| crystal | case | functional | remark | result |
|---|---|---|---|---|
| wurtzite AlN with Si on 12.5% of the cation sites and compensating vacancies on 4.17% of the cation sites | stress-free, one quasi-random Al40Si6N48 cell, single domain | r2SCAN | not checked against measurements | e33 piezoelectric coefficient 1.45 C/m²; e31 piezoelectric coefficient -0.52 C/m²; e15 piezoelectric coefficient -0.30 C/m²; effective piezoelectric stress coefficient e31,f of a clamped film -0.92 C/m² |
| wz-Al0.67Sc0.33N:Ca,Hf with 8.33% Ca and 8.33% Hf as percentages of all cation sites | fully relaxed, single Al24Sc16Hf4Ca4N48 SQS, single domain | r2SCAN | not checked against measurements; functionals disagree widely | e33 piezoelectric coefficient 3.02 C/m² |
| wurtzite AlN with Mg on 12.5% of the cation sites and Zr on 12.5% of the cation sites, with the dopants filling adjacent basal planes in turn | stress-free, Al36Mg6Zr6N48 cell, single domain | PBEsol | not checked against measurements | e33 piezoelectric coefficient 1.40 C/m²; e31 piezoelectric coefficient -0.50 C/m²; e15 piezoelectric coefficient -0.48 C/m²; effective piezoelectric stress coefficient e31,f of a clamped film -1.04 C/m² |
| wurtzite AlN with Be on 4.17% of the cation sites and Si on 4.17% of the cation sites | stress-free, one quasi-random Al44Be2Si2N48 cell, single domain | r2SCAN | not checked against measurements | e33 piezoelectric coefficient 1.42 C/m²; e31 piezoelectric coefficient -0.54 C/m²; e15 piezoelectric coefficient -0.26 C/m²; effective piezoelectric stress coefficient e31,f of a clamped film -0.93 C/m² |
| wz-AlN:Sr,Ge with 8.33% Sr and 8.33% Ge as percentages of all cation sites | fully relaxed, single Al40Sr4Ge4N48 SQS, single domain | LDA | not checked against measurements | e33 piezoelectric coefficient 1.46 C/m²; e31 piezoelectric coefficient -0.49 C/m²; e15 piezoelectric coefficient -0.45 C/m²; effective piezoelectric stress coefficient e31,f of a clamped film -0.99 C/m² |
| polar orthorhombic (Pca2_1) HfO2, Sc on 6.25% of cation sites, compensating O vacancies on 1.56% of O sites, uncompensated O vacancies on 1.56% of O sites | stress-free, one Hf30Sc2O62 SQS, monodomain, 1 = long axis, 3 = polarization direction with fluorite as the nonpolar reference | LDA | not checked against measurements | e33 piezoelectric coefficient -1.44 C/m²; e31 piezoelectric coefficient -1.02 C/m²; e32 piezoelectric coefficient -1.22 C/m²; e15 piezoelectric coefficient -0.11 C/m²; e24 piezoelectric coefficient 0.73 C/m² |
| wz-AlN:Zn,Si with 16.7% Zn and 16.7% Si as percentages of all cation sites | fully relaxed, single Al32Zn8Si8N48 SQS, single domain | r2SCAN+rVV10 | not checked against measurements | e33 piezoelectric coefficient 1.19 C/m²; e31 piezoelectric coefficient -0.52 C/m²; e15 piezoelectric coefficient -0.31 C/m²; effective piezoelectric stress coefficient e31,f of a clamped film -0.85 C/m² |
| Yb-substituted wurtzite AlN (8.33% cation-site substitution) | fully relaxed, single Al44Yb4N48 SQS, single domain | r2SCAN+rVV10 | not checked against measurements | e33 piezoelectric coefficient 1.72 C/m²; e31 piezoelectric coefficient -0.66 C/m²; e15 piezoelectric coefficient -0.32 C/m²; effective piezoelectric stress coefficient e31,f of a clamped film -1.27 C/m² |
| polar orthorhombic (Pca21) Hf0.5Zr0.5O2 with Ti on 6.25% of the cation sites | (111) film at -3% biaxial strain, one quasi-random Hf15Zr15Ti2O64 cell, single domain, axis 1 the long one and 3 along the polarization as counted from fluorite | r2SCAN | not checked against measurements | e33 piezoelectric coefficient -2.09 C/m²; e31 piezoelectric coefficient -1.55 C/m²; e32 piezoelectric coefficient -2.05 C/m²; e15 piezoelectric coefficient -0.24 C/m²; e24 piezoelectric coefficient 0.84 C/m² |
| polar orthorhombic (Pca21) HfO2 with Cr on 18.8% of the cation sites and compensating vacancies on 4.69% of the O sites | stress-free, one quasi-random Hf26Cr6O61 cell, single domain, axis 1 the long one and 3 along the polarization as counted from fluorite | r2SCAN+rVV10 | not checked against measurements | e33 piezoelectric coefficient -1.64 C/m²; e31 piezoelectric coefficient -0.90 C/m²; e32 piezoelectric coefficient -1.15 C/m²; e15 piezoelectric coefficient -0.37 C/m²; e24 piezoelectric coefficient 0.46 C/m² |
| Mg-substituted wurtzite ZnO (58.3% cation-site substitution) | fully relaxed, single Mg28Zn20O48 SQS, single domain | LDA | not checked against measurements | e33 piezoelectric coefficient 1.63 C/m²; e31 piezoelectric coefficient -0.69 C/m²; e15 piezoelectric coefficient -0.47 C/m²; effective piezoelectric stress coefficient e31,f of a clamped film -1.70 C/m² |
| wurtzite BeO with Zn on 4.17% of the cation sites | stress-free, one quasi-random Be46Zn2O48 cell, single domain | r2SCAN | not checked against measurements | e33 piezoelectric coefficient 0.29 C/m²; e31 piezoelectric coefficient -0.18 C/m²; e15 piezoelectric coefficient -0.06 C/m²; effective piezoelectric stress coefficient e31,f of a clamped film -0.24 C/m² |
| Pca2₁ Hf0.5Zr0.5O2 with 25% Ce on the cation sites | stress-free, one Hf12Zr12Ce8O64 SQS, monodomain, 1 = long axis, 3 = polarization direction with fluorite as the nonpolar reference | LDA | not checked against measurements; the polar phase is strongly distorted; functionals disagree widely | e33 piezoelectric coefficient -0.63 C/m² |
| polar orthorhombic (Pca21) HfO2 with Y on 12.5% of the cation sites and compensating vacancies on 3.12% of the O sites, with the dopants filling adjacent cation planes in turn, normal to the polar phase's a axis | stress-free, Hf28Y4O62 cell, single domain, axis 1 the long one and 3 along the polarization as counted from fluorite | LDA | not checked against measurements | e33 piezoelectric coefficient -1.22 C/m²; e31 piezoelectric coefficient -0.23 C/m²; e32 piezoelectric coefficient -1.21 C/m²; e15 piezoelectric coefficient 0.04 C/m²; e24 piezoelectric coefficient 0.85 C/m² |
| polar orthorhombic (Pca21) HfO2 with La on 6.25% of the cation sites and compensating vacancies on 1.56% of the O sites | (111) film at 0% biaxial strain, one quasi-random Hf30La2O63 cell, single domain, axis 1 the long one and 3 along the polarization as counted from fluorite | r2SCAN+rVV10 | not checked against measurements | e33 piezoelectric coefficient -1.41 C/m²; e31 piezoelectric coefficient -1.62 C/m²; e32 piezoelectric coefficient -1.51 C/m²; e15 piezoelectric coefficient -0.29 C/m²; e24 piezoelectric coefficient 0.58 C/m² |
| orthorhombic Pca2_1 ZrO2 with Y and Sc on 6.25% and 6.25% of the cation sites and compensating V_O on 3.12% of the O sites | stress-free, one Zr28Y2Sc2O62 SQS, monodomain, 1 = long axis, 3 = polarization direction with fluorite as the nonpolar reference | r2SCAN | not checked against measurements; a more distorted form of the stress-free polar phase is lower | e33 piezoelectric coefficient -0.87 C/m²; e31 piezoelectric coefficient -0.73 C/m²; e32 piezoelectric coefficient -1.55 C/m²; e15 piezoelectric coefficient -0.04 C/m²; e24 piezoelectric coefficient 0.74 C/m² |
| wurtzite AlN with 25% In on the cation sublattice, the In atoms filling neighboring basal planes in turn | unstrained single-domain Al36In12N48 supercell | r2SCAN | not checked against measurements | e33 piezoelectric coefficient 1.12 C/m²; e31 piezoelectric coefficient -0.49 C/m²; e15 piezoelectric coefficient -0.41 C/m²; effective piezoelectric stress coefficient e31,f of a clamped film -0.80 C/m² |
| polar orthorhombic (Pca21) Hf0.5Zr0.5O2 with Nd on 12.5% of the cation sites and compensating vacancies on 3.12% of the O sites | stress-free, one Hf14Zr14Nd4O62 SQS, monodomain, 1 = long axis, 3 = polarization direction with fluorite as the nonpolar reference | r2SCAN | not checked against measurements | e33 piezoelectric coefficient -0.87 C/m²; e31 piezoelectric coefficient -0.71 C/m²; e32 piezoelectric coefficient -1.19 C/m²; e15 piezoelectric coefficient 0.07 C/m²; e24 piezoelectric coefficient 0.68 C/m² |
| polar orthorhombic (Pca21) ZrO2 with Ba on 3.12% of the cation sites and compensating vacancies on 1.56% of the O sites | stress-free, one Zr31BaO63 SQS, monodomain, 1 = long axis, 3 = polarization direction with fluorite as the nonpolar reference | HSE06 | not checked against measurements | e33 piezoelectric coefficient -1.35 C/m²; e31 piezoelectric coefficient -2.01 C/m²; e32 piezoelectric coefficient -1.96 C/m²; e15 piezoelectric coefficient -0.36 C/m²; e24 piezoelectric coefficient 0.55 C/m² |
| wurtzite GaN:Be (18.8% of cation sites) with compensating N vacancies (6.25% of N sites) | fully relaxed, single Ga39Be9N45 SQS, single domain | LDA | not checked against measurements | e33 piezoelectric coefficient 0.78 C/m²; e31 piezoelectric coefficient -0.48 C/m²; e15 piezoelectric coefficient -0.28 C/m²; effective piezoelectric stress coefficient e31,f of a clamped film -0.69 C/m² |
| Pca2₁ Hf0.5Zr0.5O2 with 6.25% Ge on the cation sites | (111) film, +2% biaxial strain, Hf15Zr15Ge2O64 SQS cell, single domain, axis 1 = long axis, axis 3 ∥ P (fluorite reference) | PBEsol | not checked against measurements; functionals disagree widely | e33 piezoelectric coefficient -2.19 C/m² |
| wurtzite AlN with Y on 33.3% of the cation sites | (0001) film at +1% biaxial strain, one quasi-random Al32Y16N48 cell, single domain | r2SCAN | not checked against measurements | e33 piezoelectric coefficient 2.19 C/m²; e31 piezoelectric coefficient -0.73 C/m²; e15 piezoelectric coefficient -0.33 C/m²; effective piezoelectric stress coefficient e31,f of a clamped film -1.89 C/m² |
| wurtzite Al0.75Sc0.25N with Ga on 16.7% of the cation sites | (0001) film at +2% biaxial strain, one quasi-random Al28Sc12Ga8N48 cell, single domain | LDA | not checked against measurements | e33 piezoelectric coefficient 2.88 C/m²; e31 piezoelectric coefficient -0.67 C/m²; e15 piezoelectric coefficient -0.19 C/m²; effective piezoelectric stress coefficient e31,f of a clamped film -2.53 C/m² |
| wurtzite GaN:Zn (18.8% of cation sites) with compensating N vacancies (6.25% of N sites) | fully relaxed, single Ga39Zn9N45 SQS, single domain | HSE06 | not checked against measurements | e33 piezoelectric coefficient 0.82 C/m²; e31 piezoelectric coefficient -0.42 C/m²; e15 piezoelectric coefficient -0.27 C/m²; effective piezoelectric stress coefficient e31,f of a clamped film -0.66 C/m² |
| polar orthorhombic (Pca21) ZrO2 with Ga on 6.25% of the cation sites and compensating vacancies on 1.56% of the O sites | (001) film at -2% biaxial strain, one quasi-random Zr30Ga2O63 cell, single domain, axis 1 the long one and 3 along the polarization as counted from fluorite | r2SCAN+rVV10 | not checked against measurements; functionals disagree widely | e33 piezoelectric coefficient -0.50 C/m² |
| orthorhombic Pca2_1 HfO2 with Gd and Sc on 3.12% and 3.12% of the cation sites and compensating V_O on 1.56% of the O sites | stress-free, one Hf30GdScO63 SQS, monodomain, 1 = long axis, 3 = polarization direction with fluorite as the nonpolar reference | r2SCAN+rVV10 | not checked against measurements | e33 piezoelectric coefficient -1.29 C/m²; e31 piezoelectric coefficient -1.37 C/m²; e32 piezoelectric coefficient -1.30 C/m²; e15 piezoelectric coefficient -0.20 C/m²; e24 piezoelectric coefficient 0.63 C/m² |
| La,Nb-codoped polar orthorhombic Hf0.5Zr0.5O2 (Pca2₁) with 12.5% La and 12.5% Nb on the cation sites | stress-free, one Hf12Zr12La4Nb4O64 SQS, monodomain, 1 = long axis, 3 = polarization direction with fluorite as the nonpolar reference | r2SCAN+rVV10 | not checked against measurements; linear only in small strains | e33 piezoelectric coefficient -3.79 C/m²; e31 piezoelectric coefficient -3.88 C/m²; e32 piezoelectric coefficient -2.42 C/m²; e15 piezoelectric coefficient -0.43 C/m²; e24 piezoelectric coefficient 0.82 C/m² |
| wz-AlN:Zn,Hf with 16.7% Zn and 16.7% Hf as percentages of all cation sites | single-domain (0001) epitaxial film, -2% biaxial strain, alloy modeled by one Al32Zn8Hf8N48 SQS | r2SCAN | not checked against measurements | e33 piezoelectric coefficient 1.54 C/m²; e31 piezoelectric coefficient -0.72 C/m²; e15 piezoelectric coefficient -0.43 C/m²; effective piezoelectric stress coefficient e31,f of a clamped film -1.34 C/m² |
| wz-GaN:Mg,Ta with 25% Mg and 12.5% Ta as percentages of all cation sites | fully relaxed, single Ga30Mg12Ta6N48 SQS, single domain | HSE06 | not checked against measurements | e33 piezoelectric coefficient 1.17 C/m²; e31 piezoelectric coefficient -0.38 C/m²; e15 piezoelectric coefficient -0.23 C/m²; effective piezoelectric stress coefficient e31,f of a clamped film -0.83 C/m² |
| wurtzite ZnO with Ca on 33.3% of the cation sites | stress-free, one quasi-random Zn32Ca16O48 cell, single domain | PBEsol | not checked against measurements | e33 piezoelectric coefficient 1.82 C/m²; e31 piezoelectric coefficient -0.62 C/m²; e15 piezoelectric coefficient -0.40 C/m²; effective piezoelectric stress coefficient e31,f of a clamped film -2.09 C/m² |
| wz-GaN:Be,Ti with 8.33% Be and 8.33% Ti as percentages of all cation sites | fully relaxed, single Ga40Be4Ti4N48 SQS, single domain | r2SCAN | not checked against measurements | e33 piezoelectric coefficient 0.70 C/m²; e31 piezoelectric coefficient -0.31 C/m²; e15 piezoelectric coefficient -0.19 C/m²; effective piezoelectric stress coefficient e31,f of a clamped film -0.51 C/m² |
| polar orthorhombic (Pca21) Hf0.5Zr0.5O2 with La on 6.25% of the cation sites and compensating vacancies on 1.56% of the O sites | (001) film, -3% biaxial strain, Hf15Zr15La2O63 SQS cell, single domain, axis 1 = long axis, axis 3 ∥ P (fluorite reference) | PBEsol | not checked against measurements; functionals disagree widely | e33 piezoelectric coefficient -0.42 C/m² |